Calculated properties

Crystal  Space group  Theory  Density [g/cm³]  Energy above competing phases [meV/atom]  Cohesive energy [eV/atom]  States at Fermi level [per eV per atom]  experiment
TaRe3  Pm-3n  GGA-PBE  19.20  303  7.82  0.91  TaRe3 (I-43m): density 19.3 g/cm³ (approximate)